Simulation summary

Mg5 Sr1 (No. 216)
functional: PET-OMAD-S (machine-learned potential)
minimum optical phonon frequency ω_min at the Γ point (imaginary modes negative): 101.9 cm⁻¹

H1 Rh1 S2 (No. 31)
functional: BEEF-vdW
minimum optical phonon frequency ω_min at the Γ point (imaginary modes negative): 83.84 cm⁻¹

aluminum vanadate (AlVO4) (No. 216), -2% (001) biaxial strain
functional: r2SCAN meta-GGA
strain energy: 4.123 meV atom⁻¹
avg. in-plane stress (+ = tension): -1.578 GPa

In5 S4 Tl3 (No. 156)
functional: MS2
remark: doubtful: it includes the strain energy of another functional's geometry
mixing energy relative to In2S and Tl2S in the P-3m1 structure: -8.769 meV atom⁻¹